DFT results

- tetragonal WZr2Si2 (P4/mbm, No. 127): HSE06 computed energy gap 0.00 eV